tetragonal HfZrGe2O8 (I-4) | DFT-PBEsol | Hill-averaged shear modulus GH 95.75 GPa | VRH Young's modulus 252.2 GPa | frequency of the highest optical mode at Γ in the computed cell 768.1 cm-1 | excess enthalpy over a mechanical mixture of I41/a ZrGeO4 and I41/a HfGeO4 0.361 meV per atom | Poisson's ratio (Voigt–Reuss–Hill average) 0.317 | aggregate compressional wave velocity VP 6.999 km s⁻¹
6H-ZnS | r²SCANh | theoretical band-gap energy 3.42 eV [expt.: band gap = 3.84 eV (6H)]
tetragonal ordered Ba0.8Ca0.2Te (I4/mmm), +1.6% biaxial strain in the (110) plane | PET-OMat-S (machine-learned potential) | average volume per atom 43.6 Å³/atom
orthorhombic TaNb3AsP3 (Pmm2) | DFT-PBEsol | formation energy from the elements -1.00 eV/atom